AuAl, (001)-oriented slab, about 12 Å thick, with Ge for the outermost Al; DFT (PBEsol); computed band gap: 0.00 eV
TiVC2 in P4/mmm; DFT (PBEsol); energy of formation: -0.72 eV/atom
orthorhombic WNb in No. 65, (010) face, 18.2 Å film; r2SCAN meta-GGA; density of states within about 0.2 eV of the Fermi level: 0.742 states/eV per atom
Co2NiSi6 in P-3m1, (11-20) surface, 3.8 Å film; DFT (PBEsol); work function: 4.78 eV
hcp Co in No. 194, (0001) face, 7.9 Å film; DFT (PBEsol); net moment: 1.65 μB/atom
Ga3P2As in Cm, (010) surface, 5.8 Å film; PBE+D3(BJ); electron affinity: 4.95 eV
rhombohedral TiTaCN in No. 160, (11-20) face, 7.7 Å film; PET-MAD-S 1.6 (machine-learned potential); surface energy: 3.36 J/m2
cubic InMo in No. 221; DFT (PBE); volume: 18.2 Å³/atom